Computed values

DFT-r2SCAN predicts that substitutional Mg on the Al site at the Σ3 (111)[1-10] symmetric tilt grain boundary of CsCl-type IrAl (one segregated atom for every 0.62 nm² of boundary) (remark: not checked against measurements) has a segregation energy from a substitutional site in bulk IrAl (negative if bound) (most stable site) of -0.08 eV.